{"compound": "TaRh₂Zn", "space_group": "#139", "method": "DFT-HSE06", "lowest q = 0 optical phonon frequency ν_opt (minus sign if imaginary) [cm⁻¹]": 133.1}
{"compound": "Ca2Li2HfSe5", "space_group": "C2/m", "method": "DFT-HSE06", "crystal density [g/cm3]": 4.877, "average nearest-neighbour interatomic distance [Å]": 2.640, "unit cell dimension a [Å]": 13.53, "unit-cell parameter b [Å]": 3.929, "c-axis length [Å]": 10.13, "cell angle beta (conventional cell) [°]": 122.5}